Relaxed structures from a DFT study of Mg at the Σ19 (331)[1-10] symmetric tilt grain boundary in fcc Cu

They can include metastable forms and reference structures, such as a clean host or a free molecule. Learned potentials proposed many of the starting structures, and made any amorphous part.

A periodic cell (Cu223Mg), relaxed in r2SCAN with the first 40 atoms held:
224
Lattice="10.1135 0 0 5.0567 11.0209 0 0 0 23.4153" pbc="T T T"
Cu 6.321 10.588 0.041
Cu 8.849 10.588 0.041
Cu 11.377 10.588 0.041
Cu 13.906 10.588 0.041
Cu 3.793 7.366 0.924
Cu 6.321 7.366 0.924
Cu 8.849 7.366 0.924
Cu 11.377 7.366 0.924
Cu 2.528 1.456 1.102
Cu 5.057 1.456 1.102
Cu 7.585 1.456 1.102
Cu 10.113 1.456 1.102
Cu 3.793 3.481 1.735
Cu 6.321 3.481 1.735
Cu 8.849 3.481 1.735
Cu 11.377 3.481 1.735
Cu 5.057 9.271 1.764
Cu 7.585 9.271 1.764
Cu 10.113 9.271 1.764
Cu 12.641 9.271 1.764
Cu 2.528 3.761 21.651
Cu 5.057 3.761 21.651
Cu 7.585 3.761 21.651
Cu 10.113 3.761 21.651
Cu 6.321 8.992 21.681
Cu 8.849 8.992 21.681
Cu 11.377 8.992 21.681
Cu 13.906 8.992 21.681
Cu 5.057 6.966 22.313
Cu 7.585 6.966 22.313
Cu 10.113 6.966 22.313
Cu 12.641 6.966 22.313
Cu 1.264 1.856 22.492
Cu 3.793 1.856 22.492
Cu 6.321 1.856 22.492
Cu 8.849 1.856 22.492
Cu 3.793 5.078 23.374
Cu 6.321 5.078 23.374
Cu 8.849 5.078 23.374
Cu 11.377 5.078 23.374
Cu 5.056 5.627 2.31
Cu 7.584 5.627 2.311
Cu 10.112 5.627 2.307
Cu 12.641 5.627 2.307
Cu 1.262 0.129 2.712
Cu 3.791 0.129 2.711
Cu 6.319 0.13 2.711
Cu 8.847 0.129 2.711
Cu 3.791 7.694 3.335
Cu 6.318 7.693 3.337
Cu 8.845 7.694 3.335
Cu 11.375 7.695 3.333
Cu 2.527 2.154 3.479
Cu 5.055 2.154 3.48
Cu 7.583 2.154 3.48
Cu 10.111 2.153 3.479
Cu 3.792 4.238 4.114
Cu 6.319 4.239 4.116
Cu 8.847 4.238 4.114
Cu 11.376 4.237 4.109
Cu 5.054 9.691 4.274
Cu 7.582 9.691 4.274
Cu 10.11 9.691 4.272
Cu 12.64 9.691 4.272
Cu 5.055 6.249 4.916
Cu 7.583 6.249 4.916
Cu 10.111 6.246 4.905
Cu 12.64 6.247 4.905
Cu 1.262 0.692 5.134
Cu 3.79 0.689 5.135
Cu 6.319 0.688 5.134
Cu 8.847 0.689 5.135
Cu 3.792 8.257 5.838
Cu 6.318 8.256 5.843
Cu 8.845 8.257 5.838
Cu 11.375 8.257 5.833
Cu 2.526 2.741 5.851
Cu 5.055 2.742 5.852
Cu 7.581 2.742 5.851
Cu 10.11 2.741 5.851
Cu 11.374 4.794 6.546
Cu 3.791 4.797 6.558
Cu 6.318 4.8 6.562
Cu 8.844 4.797 6.557
Cu 5.057 10.27 6.762
Cu 7.578 10.27 6.762
Cu 10.109 10.265 6.763
Cu 12.64 10.265 6.763
Cu 5.055 6.819 7.411
Cu 7.582 6.819 7.411
Cu 10.108 6.813 7.383
Cu 12.642 6.813 7.383
Cu 1.261 1.248 7.591
Cu 3.788 1.244 7.586
Cu 6.317 1.24 7.584
Cu 8.846 1.244 7.586
Cu 2.525 3.331 8.223
Cu 5.054 3.325 8.224
Cu 7.581 3.325 8.223
Cu 10.11 3.33 8.223
Cu 6.319 8.837 8.344
Cu 8.834 8.845 8.332
Cu 11.375 8.832 8.327
Cu 13.917 8.844 8.332
Cu 3.796 5.35 8.987
Cu 6.318 5.349 8.991
Cu 8.839 5.349 8.987
Cu 11.374 5.358 8.968
Cu 5.054 10.882 9.394
Cu 7.58 10.882 9.394
Cu 10.109 10.869 9.39
Cu 12.638 10.869 9.389
Cu 10.075 7.273 9.823
Cu 12.67 7.272 9.824
Cu 5.066 7.263 9.892
Cu 7.566 7.263 9.891
Cu 1.258 2.006 9.979
Cu 3.786 1.989 9.969
Cu 6.315 1.98 9.967
Cu 8.844 1.989 9.969
Cu 2.529 4.027 10.606
Cu 5.057 3.999 10.608
Cu 7.575 3.998 10.608
Cu 10.103 4.027 10.606
Cu 6.314 9.149 10.777
Cu 8.844 9.133 10.777
Cu 11.371 9.114 10.765
Cu 13.898 9.133 10.776
Cu 3.868 5.947 11.611
Cu 6.313 5.939 11.631
Cu 8.757 5.947 11.611
Cu 6.325 0.385 11.75
Mg 11.369 6.107 11.729
Cu 1.268 0.406 11.757
Cu 3.8 0.394 11.752
Cu 8.849 0.394 11.753
Cu 11.379 3.647 12.643
Cu 3.779 3.7 12.653
Cu 6.322 3.687 12.651
Cu 8.865 3.7 12.654
Cu 5.052 9.527 12.807
Cu 7.587 9.527 12.807
Cu 10.118 9.515 12.812
Cu 12.636 9.514 12.812
Cu 5.059 1.76 13.445
Cu 7.586 1.76 13.445
Cu 3.769 7.5 13.447
Cu 6.321 7.513 13.439
Cu 8.874 7.5 13.447
Cu 2.539 1.75 13.458
Cu 10.107 1.75 13.458
Cu 11.378 7.579 13.68
Cu 5.058 5.391 14.047
Cu 7.584 5.391 14.047
Cu 2.529 5.378 14.11
Cu 10.113 5.377 14.112
Cu 6.322 10.888 14.404
Cu 8.851 10.889 14.404
Cu 11.379 10.886 14.405
Cu 13.907 10.889 14.404
Cu 3.797 3.307 15.057
Cu 6.322 3.311 15.052
Cu 8.847 3.306 15.057
Cu 11.379 3.303 15.059
Cu 5.063 8.861 15.186
Cu 7.582 8.861 15.186
Cu 10.087 8.899 15.246
Cu 12.671 8.899 15.246
Cu 3.793 6.784 15.848
Cu 6.322 6.777 15.833
Cu 8.85 6.784 15.848
Cu 11.378 6.781 15.937
Cu 2.529 1.317 15.984
Cu 5.058 1.316 15.98
Cu 7.585 1.316 15.98
Cu 10.114 1.317 15.984
Cu 5.056 4.758 16.631
Cu 7.587 4.758 16.63
Cu 2.53 4.747 16.653
Cu 10.113 4.747 16.653
Cu 6.321 10.329 16.849
Cu 8.839 10.34 16.863
Cu 11.378 10.339 16.866
Cu 13.917 10.34 16.863
Cu 1.264 2.742 17.567
Cu 3.794 2.744 17.563
Cu 6.321 2.748 17.557
Cu 8.848 2.743 17.563
Cu 5.057 8.271 17.564
Cu 7.585 8.271 17.564
Cu 10.111 8.279 17.596
Cu 12.644 8.279 17.596
Cu 3.792 6.204 18.278
Cu 6.321 6.204 18.27
Cu 8.85 6.203 18.278
Cu 11.377 6.197 18.312
Cu 2.525 0.749 18.502
Cu 10.115 0.749 18.502
Cu 5.056 0.751 18.5
Cu 7.585 0.751 18.5
Cu 2.529 4.176 19.139
Cu 5.057 4.182 19.129
Cu 7.584 4.182 19.129
Cu 10.112 4.176 19.139
Cu 6.32 9.758 19.301
Cu 8.847 9.762 19.308
Cu 11.377 9.764 19.313
Cu 13.907 9.762 19.308
Cu 5.055 7.668 19.932
Cu 7.583 7.668 19.932
Cu 10.111 7.668 19.946
Cu 12.641 7.668 19.946
Cu 1.264 2.187 20.081
Cu 3.793 2.188 20.079
Cu 6.32 2.19 20.077
Cu 8.848 2.188 20.079
Cu 3.792 5.639 20.7
Cu 6.32 5.64 20.698
Cu 8.848 5.639 20.7
Cu 11.377 5.636 20.712
Cu 2.528 0.12 21.107
Cu 5.056 0.122 21.109
Cu 7.585 0.122 21.109
Cu 10.114 0.12 21.107

A periodic cell (Cu223Mg), relaxed in r2SCAN with the first 40 atoms held:
224
Lattice="10.1135 0 0 5.0567 11.0209 0 0 0 23.4153" pbc="T T T"
Cu 6.321 10.588 0.041
Cu 8.849 10.588 0.041
Cu 11.377 10.588 0.041
Cu 13.906 10.588 0.041
Cu 3.793 7.366 0.924
Cu 6.321 7.366 0.924
Cu 8.849 7.366 0.924
Cu 11.377 7.366 0.924
Cu 2.528 1.456 1.102
Cu 5.057 1.456 1.102
Cu 7.585 1.456 1.102
Cu 10.113 1.456 1.102
Cu 3.793 3.481 1.735
Cu 6.321 3.481 1.735
Cu 8.849 3.481 1.735
Cu 11.377 3.481 1.735
Cu 5.057 9.271 1.764
Cu 7.585 9.271 1.764
Cu 10.113 9.271 1.764
Cu 12.641 9.271 1.764
Cu 2.528 3.761 21.651
Cu 5.057 3.761 21.651
Cu 7.585 3.761 21.651
Cu 10.113 3.761 21.651
Cu 6.321 8.992 21.681
Cu 8.849 8.992 21.681
Cu 11.377 8.992 21.681
Cu 13.906 8.992 21.681
Cu 5.057 6.966 22.313
Cu 7.585 6.966 22.313
Cu 10.113 6.966 22.313
Cu 12.641 6.966 22.313
Cu 1.264 1.856 22.492
Cu 3.793 1.856 22.492
Cu 6.321 1.856 22.492
Cu 8.849 1.856 22.492
Cu 3.793 5.078 23.374
Cu 6.321 5.078 23.374
Cu 8.849 5.078 23.374
Cu 11.377 5.078 23.374
Cu 5.056 5.628 2.31
Cu 7.584 5.628 2.309
Cu 10.112 5.628 2.305
Cu 12.641 5.628 2.309
Cu 1.262 0.126 2.719
Cu 3.79 0.126 2.714
Cu 6.32 0.126 2.715
Cu 8.848 0.126 2.719
Cu 3.791 7.698 3.338
Cu 6.317 7.698 3.338
Cu 8.845 7.695 3.335
Cu 11.377 7.695 3.334
Cu 2.526 2.147 3.482
Cu 5.055 2.148 3.481
Cu 7.584 2.147 3.482
Cu 10.111 2.146 3.486
Cu 3.791 4.235 4.111
Cu 6.318 4.235 4.111
Cu 8.849 4.235 4.108
Cu 11.375 4.235 4.108
Cu 5.054 9.69 4.286
Cu 7.583 9.688 4.285
Cu 10.111 9.682 4.271
Cu 12.639 9.688 4.286
Cu 7.58 6.247 4.907
Cu 10.111 6.246 4.902
Cu 12.643 6.247 4.907
Cu 5.055 6.25 4.914
Cu 3.789 0.677 5.141
Cu 6.32 0.677 5.141
Cu 1.263 0.676 5.155
Cu 8.845 0.676 5.155
Cu 2.519 2.741 5.845
Cu 5.054 2.733 5.849
Cu 7.589 2.741 5.846
Cu 8.844 8.247 5.842
Cu 11.378 8.248 5.842
Cu 10.111 2.733 5.855
Cu 3.791 8.259 5.853
Cu 6.318 8.259 5.852
Cu 3.794 4.787 6.548
Cu 6.313 4.788 6.548
Cu 8.846 4.795 6.543
Cu 11.375 4.795 6.543
Cu 10.11 10.238 6.763
Cu 5.053 10.254 6.798
Cu 7.589 10.254 6.809
Cu 12.632 10.253 6.809
Cu 5.054 6.816 7.41
Cu 7.571 6.801 7.395
Cu 10.111 6.808 7.392
Cu 12.651 6.802 7.396
Cu 1.255 1.244 7.606
Cu 8.852 1.244 7.606
Cu 3.769 1.264 7.572
Cu 6.338 1.264 7.573
Cu 2.518 3.334 8.222
Cu 5.054 3.309 8.232
Cu 7.59 3.334 8.222
Cu 10.11 3.335 8.222
Cu 6.312 8.807 8.377
Cu 8.823 8.762 8.363
Cu 11.399 8.762 8.364
Cu 13.911 8.807 8.377
Cu 3.796 5.341 8.962
Cu 6.312 5.341 8.962
Cu 8.847 5.358 8.959
Cu 11.374 5.358 8.959
Mg 10.11 10.84 9.43
Cu 5.053 10.875 9.42
Cu 7.53 10.874 9.435
Cu 12.69 10.873 9.437
Cu 5.052 7.215 9.926
Cu 7.561 7.206 9.913
Cu 10.108 7.225 9.907
Cu 12.657 7.205 9.913
Cu 1.25 2.032 9.992
Cu 8.853 2.031 9.992
Cu 3.756 2.052 10.012
Cu 6.348 2.052 10.012
Cu 2.512 4.085 10.608
Cu 5.052 4.066 10.611
Cu 7.593 4.085 10.608
Cu 10.109 4.074 10.604
Cu 6.305 9.105 10.812
Cu 13.907 9.103 10.814
Cu 8.808 9.036 10.857
Cu 11.405 9.034 10.858
Cu 3.787 5.95 11.681
Cu 6.313 5.95 11.681
Cu 8.846 5.968 11.673
Cu 11.368 5.969 11.672
Cu 1.258 0.414 11.752
Cu 3.768 0.413 11.777
Cu 6.346 0.412 11.776
Cu 8.858 0.413 11.752
Cu 3.789 3.657 12.629
Cu 6.325 3.657 12.629
Cu 8.852 3.671 12.633
Cu 11.376 3.671 12.633
Cu 5.055 9.565 12.83
Cu 7.567 9.57 12.839
Cu 10.11 9.58 12.819
Cu 12.655 9.57 12.839
Cu 2.52 1.758 13.476
Cu 5.057 1.751 13.466
Cu 7.594 1.758 13.475
Cu 10.114 1.757 13.466
Cu 3.792 7.54 13.456
Cu 6.318 7.54 13.456
Cu 8.847 7.552 13.453
Cu 11.377 7.552 13.453
Cu 2.527 5.395 14.027
Cu 5.056 5.388 14.026
Cu 7.584 5.395 14.027
Cu 10.112 5.401 14.026
Cu 6.317 10.903 14.439
Cu 8.847 10.9 14.437
Cu 11.379 10.899 14.437
Cu 13.909 10.903 14.439
Cu 3.792 3.321 15.046
Cu 6.321 3.321 15.046
Cu 8.851 3.326 15.048
Cu 11.376 3.326 15.049
Cu 5.057 8.87 15.205
Cu 7.584 8.871 15.207
Cu 10.114 8.874 15.201
Cu 12.643 8.871 15.207
Cu 3.793 6.777 15.831
Cu 6.32 6.777 15.831
Cu 8.849 6.78 15.829
Cu 11.377 6.78 15.829
Cu 2.527 1.333 15.999
Cu 5.056 1.332 15.996
Cu 7.585 1.333 15.998
Cu 10.113 1.336 15.999
Cu 2.528 4.762 16.628
Cu 5.057 4.761 16.628
Cu 7.585 4.762 16.628
Cu 10.113 4.765 16.629
Cu 6.32 10.335 16.864
Cu 8.849 10.335 16.863
Cu 11.377 10.335 16.863
Cu 13.906 10.335 16.864
Cu 3.792 2.759 17.565
Cu 6.32 2.759 17.565
Cu 8.848 2.761 17.566
Cu 11.377 2.761 17.566
Cu 5.056 8.27 17.569
Cu 7.584 8.269 17.569
Cu 10.113 8.27 17.567
Cu 12.641 8.27 17.569
Cu 3.792 6.205 18.271
Cu 6.32 6.205 18.271
Cu 8.848 6.206 18.27
Cu 11.377 6.206 18.27
Cu 2.527 0.755 18.502
Cu 5.056 0.755 18.502
Cu 7.584 0.755 18.502
Cu 10.112 0.755 18.503
Cu 2.528 4.189 19.133
Cu 5.056 4.188 19.133
Cu 7.584 4.189 19.133
Cu 10.113 4.189 19.133
Cu 6.32 9.76 19.304
Cu 8.848 9.76 19.304
Cu 11.376 9.76 19.304
Cu 13.905 9.76 19.304
Cu 5.055 7.668 19.934
Cu 7.583 7.668 19.934
Cu 10.112 7.668 19.933
Cu 12.64 7.668 19.934
Cu 1.264 2.194 20.078
Cu 3.792 2.194 20.078
Cu 6.32 2.194 20.078
Cu 8.848 2.194 20.078
Cu 3.792 5.642 20.7
Cu 6.32 5.642 20.7
Cu 8.849 5.642 20.699
Cu 11.377 5.642 20.699
Cu 2.528 0.122 21.105
Cu 5.057 0.121 21.105
Cu 7.585 0.121 21.105
Cu 10.113 0.122 21.105

A periodic cell (Cu223Mg), relaxed in r2SCAN with the first 40 atoms held:
224
Lattice="10.1135 0 0 5.0567 11.0209 0 0 0 23.4153" pbc="T T T"
Cu 6.321 10.588 0.041
Cu 8.849 10.588 0.041
Cu 11.377 10.588 0.041
Cu 13.906 10.588 0.041
Cu 3.793 7.366 0.924
Cu 6.321 7.366 0.924
Cu 8.849 7.366 0.924
Cu 11.377 7.366 0.924
Cu 2.528 1.456 1.102
Cu 5.057 1.456 1.102
Cu 7.585 1.456 1.102
Cu 10.113 1.456 1.102
Cu 3.793 3.481 1.735
Cu 6.321 3.481 1.735
Cu 8.849 3.481 1.735
Cu 11.377 3.481 1.735
Cu 5.057 9.271 1.764
Cu 7.585 9.271 1.764
Cu 10.113 9.271 1.764
Cu 12.641 9.271 1.764
Cu 2.528 3.761 21.651
Cu 5.057 3.761 21.651
Cu 7.585 3.761 21.651
Cu 10.113 3.761 21.651
Cu 6.321 8.992 21.681
Cu 8.849 8.992 21.681
Cu 11.377 8.992 21.681
Cu 13.906 8.992 21.681
Cu 5.057 6.966 22.313
Cu 7.585 6.966 22.313
Cu 10.113 6.966 22.313
Cu 12.641 6.966 22.313
Cu 1.264 1.856 22.492
Cu 3.793 1.856 22.492
Cu 6.321 1.856 22.492
Cu 8.849 1.856 22.492
Cu 3.793 5.078 23.374
Cu 6.321 5.078 23.374
Cu 8.849 5.078 23.374
Cu 11.377 5.078 23.374
Cu 5.055 5.629 2.309
Cu 7.584 5.629 2.309
Cu 10.113 5.629 2.309
Cu 12.641 5.629 2.309
Cu 1.262 0.131 2.714
Cu 3.791 0.131 2.716
Cu 6.319 0.13 2.715
Cu 8.847 0.131 2.716
Cu 3.789 7.703 3.334
Cu 6.318 7.704 3.333
Cu 8.848 7.703 3.334
Cu 11.375 7.702 3.335
Cu 7.583 2.15 3.485
Cu 2.526 2.151 3.488
Cu 5.055 2.15 3.484
Cu 10.112 2.151 3.489
Cu 3.79 4.237 4.11
Cu 6.319 4.237 4.11
Cu 8.848 4.237 4.111
Cu 11.376 4.236 4.114
Cu 5.054 9.699 4.279
Cu 7.583 9.699 4.279
Cu 10.111 9.698 4.279
Cu 12.639 9.698 4.28
Cu 5.055 6.257 4.901
Cu 7.583 6.257 4.901
Cu 10.113 6.255 4.905
Cu 12.639 6.255 4.905
Cu 1.262 0.685 5.151
Cu 3.79 0.685 5.154
Cu 6.319 0.685 5.151
Cu 8.847 0.685 5.154
Cu 6.319 8.27 5.836
Cu 8.848 8.268 5.839
Cu 11.375 8.268 5.842
Cu 13.902 8.268 5.839
Cu 2.525 2.736 5.866
Cu 5.053 2.738 5.854
Cu 7.584 2.738 5.855
Cu 10.112 2.736 5.866
Cu 3.79 4.804 6.535
Cu 6.318 4.806 6.536
Cu 8.845 4.804 6.536
Cu 11.374 4.795 6.545
Cu 5.054 10.262 6.793
Cu 7.582 10.262 6.793
Cu 10.111 10.266 6.793
Cu 12.639 10.266 6.793
Cu 5.057 6.835 7.386
Cu 7.58 6.835 7.386
Cu 10.113 6.829 7.391
Cu 12.638 6.829 7.39
Cu 1.261 1.244 7.623
Cu 3.782 1.248 7.618
Cu 8.853 1.248 7.619
Cu 6.317 1.25 7.608
Cu 2.53 3.336 8.24
Cu 5.06 3.345 8.213
Cu 7.575 3.345 8.214
Cu 10.104 3.336 8.241
Cu 6.319 8.817 8.364
Cu 8.855 8.809 8.358
Cu 11.376 8.816 8.365
Cu 13.897 8.809 8.358
Cu 3.802 5.375 8.93
Cu 6.318 5.374 8.943
Cu 8.834 5.375 8.93
Cu 11.375 5.367 8.939
Cu 5.038 10.846 9.407
Cu 7.595 10.847 9.408
Cu 10.115 10.881 9.413
Cu 12.632 10.881 9.413
Cu 5.049 7.228 9.905
Cu 7.584 7.228 9.905
Cu 10.108 7.221 9.915
Cu 12.639 7.221 9.915
Cu 3.853 2.05 9.992
Cu 6.315 2.041 9.996
Cu 8.777 2.05 9.993
Mg 1.258 2.027 10.269
Cu 5.059 4.104 10.594
Cu 7.574 4.105 10.594
Cu 2.556 4.187 10.605
Cu 10.078 4.189 10.605
Cu 6.314 9.082 10.799
Cu 8.848 9.111 10.786
Cu 11.37 9.112 10.789
Cu 13.893 9.111 10.786
Cu 3.763 0.39 11.731
Cu 6.324 0.397 11.735
Cu 8.886 0.39 11.73
Cu 3.813 6.002 11.698
Cu 6.315 5.974 11.67
Cu 8.816 6.002 11.698
Cu 11.372 6.013 11.698
Cu 1.269 0.223 11.894
Cu 3.793 3.672 12.616
Cu 6.322 3.664 12.619
Cu 8.851 3.671 12.615
Cu 11.379 3.714 12.626
Cu 5.028 9.455 12.837
Cu 7.612 9.453 12.838
Cu 10.115 9.541 12.812
Cu 12.638 9.541 12.813
Cu 5.052 1.744 13.435
Cu 7.593 1.744 13.435
Cu 2.517 1.759 13.43
Cu 10.128 1.758 13.429
Cu 3.767 7.51 13.518
Cu 6.32 7.492 13.5
Cu 8.874 7.509 13.517
Cu 11.377 7.541 13.501
Cu 5.055 5.369 14.045
Cu 7.587 5.368 14.045
Cu 2.528 5.38 14.053
Cu 10.114 5.38 14.053
Cu 6.322 10.865 14.418
Cu 8.84 10.89 14.403
Cu 11.378 10.893 14.409
Cu 13.916 10.889 14.403
Cu 3.791 3.304 15.034
Cu 6.322 3.3 15.034
Cu 8.852 3.303 15.034
Cu 11.379 3.31 15.04
Cu 5.058 8.858 15.223
Cu 7.587 8.858 15.223
Cu 10.114 8.88 15.214
Cu 12.644 8.88 15.215
Cu 3.794 6.769 15.862
Cu 6.321 6.763 15.857
Cu 8.849 6.769 15.862
Cu 11.378 6.776 15.852
Cu 2.526 1.319 15.974
Cu 5.054 1.318 15.976
Cu 7.588 1.318 15.975
Cu 10.116 1.319 15.974
Cu 2.529 4.747 16.63
Cu 5.057 4.741 16.629
Cu 7.586 4.741 16.629
Cu 10.114 4.747 16.63
Cu 6.321 10.332 16.862
Cu 8.847 10.335 16.857
Cu 11.378 10.337 16.858
Cu 13.909 10.335 16.857
Cu 1.264 2.744 17.556
Cu 3.791 2.742 17.556
Cu 6.321 2.741 17.555
Cu 8.851 2.742 17.556
Cu 5.057 8.268 17.582
Cu 7.584 8.268 17.582
Cu 10.113 8.271 17.576
Cu 12.642 8.271 17.576
Cu 3.793 6.195 18.279
Cu 6.321 6.194 18.278
Cu 8.849 6.196 18.279
Cu 11.377 6.197 18.275
Cu 5.055 0.749 18.497
Cu 7.585 0.749 18.497
Cu 10.113 0.75 18.497
Cu 2.527 0.75 18.497
Cu 2.528 4.177 19.13
Cu 5.057 4.175 19.13
Cu 7.585 4.175 19.13
Cu 10.113 4.177 19.13
Cu 6.32 9.759 19.308
Cu 8.848 9.759 19.305
Cu 11.377 9.759 19.304
Cu 13.905 9.759 19.305
Cu 5.055 7.664 19.938
Cu 7.583 7.665 19.938
Cu 10.112 7.665 19.936
Cu 12.64 7.665 19.936
Cu 1.264 2.188 20.077
Cu 3.792 2.187 20.077
Cu 6.32 2.187 20.077
Cu 8.849 2.187 20.077
Cu 3.792 5.637 20.7
Cu 6.32 5.636 20.7
Cu 8.849 5.637 20.7
Cu 11.377 5.638 20.699
Cu 2.528 0.121 21.106
Cu 5.057 0.12 21.105
Cu 7.585 0.12 21.106
Cu 10.113 0.121 21.106

A periodic cell (Cu223Mg), relaxed in r2SCAN with the first 40 atoms held:
224
Lattice="10.1135 0 0 5.0567 11.0209 0 0 0 23.4153" pbc="T T T"
Cu 6.321 10.588 0.041
Cu 8.849 10.588 0.041
Cu 11.377 10.588 0.041
Cu 13.906 10.588 0.041
Cu 3.793 7.366 0.924
Cu 6.321 7.366 0.924
Cu 8.849 7.366 0.924
Cu 11.377 7.366 0.924
Cu 2.528 1.456 1.102
Cu 5.057 1.456 1.102
Cu 7.585 1.456 1.102
Cu 10.113 1.456 1.102
Cu 3.793 3.481 1.735
Cu 6.321 3.481 1.735
Cu 8.849 3.481 1.735
Cu 11.377 3.481 1.735
Cu 5.057 9.271 1.764
Cu 7.585 9.271 1.764
Cu 10.113 9.271 1.764
Cu 12.641 9.271 1.764
Cu 2.528 3.761 21.651
Cu 5.057 3.761 21.651
Cu 7.585 3.761 21.651
Cu 10.113 3.761 21.651
Cu 6.321 8.992 21.681
Cu 8.849 8.992 21.681
Cu 11.377 8.992 21.681
Cu 13.906 8.992 21.681
Cu 5.057 6.966 22.313
Cu 7.585 6.966 22.313
Cu 10.113 6.966 22.313
Cu 12.641 6.966 22.313
Cu 1.264 1.856 22.492
Cu 3.793 1.856 22.492
Cu 6.321 1.856 22.492
Cu 8.849 1.856 22.492
Cu 3.793 5.078 23.374
Cu 6.321 5.078 23.374
Cu 8.849 5.078 23.374
Cu 11.377 5.078 23.374
Cu 5.056 5.633 2.31
Cu 7.584 5.633 2.309
Cu 10.112 5.632 2.306
Cu 12.641 5.632 2.309
Cu 1.262 0.132 2.715
Cu 3.791 0.131 2.713
Cu 6.319 0.131 2.713
Cu 8.847 0.132 2.715
Cu 3.79 7.701 3.341
Cu 6.318 7.702 3.341
Cu 8.846 7.701 3.34
Cu 11.375 7.7 3.34
Cu 2.527 2.165 3.477
Cu 5.055 2.166 3.477
Cu 7.583 2.165 3.477
Cu 10.111 2.166 3.478
Cu 3.791 4.261 4.114
Cu 6.319 4.261 4.114
Cu 8.847 4.26 4.113
Cu 11.376 4.26 4.113
Cu 5.054 9.698 4.284
Cu 7.582 9.696 4.282
Cu 10.111 9.695 4.281
Cu 12.639 9.696 4.282
Cu 5.055 6.27 4.927
Cu 7.582 6.269 4.927
Cu 10.111 6.267 4.92
Cu 12.64 6.269 4.928
Cu 1.26 0.708 5.133
Cu 3.79 0.705 5.128
Cu 6.318 0.705 5.128
Cu 8.849 0.708 5.133
Cu 2.526 2.779 5.839
Cu 5.054 2.778 5.84
Cu 7.582 2.779 5.839
Cu 10.111 2.781 5.843
Cu 6.318 8.269 5.86
Cu 8.847 8.265 5.858
Cu 11.375 8.265 5.858
Cu 13.903 8.269 5.86
Cu 3.789 4.837 6.571
Cu 6.318 4.837 6.571
Cu 8.845 4.836 6.567
Cu 11.376 4.836 6.567
Cu 5.053 10.287 6.779
Cu 7.576 10.288 6.766
Cu 10.11 10.278 6.766
Cu 12.644 10.288 6.766
Cu 5.054 6.847 7.442
Cu 10.111 6.842 7.447
Cu 3.79 1.287 7.549
Cu 6.317 1.287 7.549
Cu 12.639 6.85 7.452
Cu 7.583 6.85 7.452
Cu 1.255 1.3 7.561
Cu 8.851 1.3 7.56
Cu 2.53 3.364 8.213
Cu 5.053 3.367 8.217
Cu 7.575 3.363 8.213
Cu 10.109 3.383 8.222
Cu 6.316 8.844 8.364
Cu 8.836 8.848 8.353
Cu 11.386 8.848 8.353
Cu 13.906 8.844 8.364
Cu 3.797 5.393 9.017
Cu 6.31 5.394 9.017
Cu 8.823 5.391 9.007
Cu 11.397 5.391 9.007
Cu 10.109 10.929 9.321
Cu 7.553 10.954 9.315
Cu 12.664 10.954 9.317
Cu 5.052 10.941 9.358
Cu 3.785 2.01 9.941
Cu 6.316 2.01 9.941
Cu 1.249 2.041 9.965
Cu 8.852 2.041 9.965
Cu 5.052 7.288 9.975
Cu 7.544 7.291 10.01
Cu 12.673 7.29 10.01
Mg 10.108 7.302 10.21
Cu 2.54 4.019 10.599
Cu 5.052 4.009 10.609
Cu 7.563 4.018 10.599
Cu 10.108 4.08 10.608
Cu 8.767 9.357 10.723
Cu 11.445 9.357 10.724
Cu 6.293 9.241 10.757
Cu 13.919 9.24 10.757
Cu 3.813 5.895 11.675
Cu 6.284 5.895 11.675
Cu 1.277 0.462 11.768
Cu 3.806 0.505 11.798
Cu 6.317 0.506 11.799
Cu 8.847 0.462 11.769
Cu 8.752 5.805 11.777
Cu 11.459 5.805 11.778
Cu 8.858 3.52 12.609
Cu 11.374 3.519 12.608
Cu 3.788 3.6 12.639
Cu 6.33 3.601 12.639
Cu 5.056 9.545 12.81
Cu 7.582 9.541 12.802
Cu 10.112 9.53 12.75
Cu 12.643 9.542 12.802
Cu 3.789 7.504 13.44
Cu 6.325 7.504 13.44
Cu 8.856 7.508 13.429
Cu 11.372 7.509 13.429
Cu 2.537 1.709 13.542
Cu 5.059 1.739 13.547
Cu 7.582 1.71 13.543
Cu 10.116 1.684 13.538
Cu 2.531 5.337 14.043
Cu 7.583 5.337 14.045
Cu 10.114 5.328 14.011
Cu 5.057 5.352 14.024
Cu 6.329 10.837 14.449
Cu 8.861 10.839 14.428
Cu 11.369 10.84 14.428
Cu 13.901 10.837 14.448
Cu 3.794 3.3 15.075
Cu 6.322 3.3 15.075
Cu 8.851 3.291 15.06
Cu 11.378 3.291 15.059
Cu 5.059 8.823 15.192
Cu 7.591 8.823 15.19
Cu 10.116 8.828 15.177
Cu 12.64 8.824 15.19
Cu 3.793 6.743 15.826
Cu 6.323 6.743 15.826
Cu 8.853 6.741 15.817
Cu 11.377 6.741 15.816
Cu 2.532 1.289 16.015
Cu 5.057 1.289 16.015
Cu 7.583 1.288 16.016
Cu 10.114 1.288 16.017
Cu 2.527 4.738 16.64
Cu 5.058 4.742 16.64
Cu 7.589 4.738 16.641
Cu 10.115 4.736 16.632
Cu 6.322 10.294 16.867
Cu 8.85 10.295 16.858
Cu 11.378 10.295 16.859
Cu 13.906 10.294 16.867
Cu 1.265 2.735 17.571
Cu 3.793 2.735 17.574
Cu 6.32 2.735 17.575
Cu 8.849 2.735 17.572
Cu 5.057 8.239 17.564
Cu 7.586 8.238 17.562
Cu 10.114 8.239 17.554
Cu 12.642 8.239 17.562
Cu 3.792 6.186 18.274
Cu 6.322 6.186 18.275
Cu 8.851 6.186 18.27
Cu 11.377 6.187 18.27
Cu 2.528 0.73 18.506
Cu 5.056 0.729 18.505
Cu 7.584 0.73 18.506
Cu 10.113 0.731 18.508
Cu 2.528 4.173 19.138
Cu 5.057 4.174 19.139
Cu 7.586 4.173 19.138
Cu 10.114 4.174 19.135
Cu 6.32 9.74 19.304
Cu 8.849 9.74 19.3
Cu 11.377 9.74 19.3
Cu 13.905 9.74 19.304
Cu 5.055 7.657 19.934
Cu 7.584 7.657 19.933
Cu 10.112 7.658 19.931
Cu 12.64 7.657 19.933
Cu 1.264 2.182 20.079
Cu 3.792 2.181 20.08
Cu 6.32 2.18 20.08
Cu 8.849 2.182 20.08
Cu 3.792 5.636 20.702
Cu 6.321 5.636 20.702
Cu 8.849 5.637 20.7
Cu 11.376 5.637 20.7
Cu 2.528 0.116 21.104
Cu 5.057 0.115 21.103
Cu 7.585 0.116 21.105
Cu 10.113 0.116 21.105
